Au8Cs2Rb2AsP3 (C222) by DFT-HSE06 => median of the optical transition energies 3.372 eV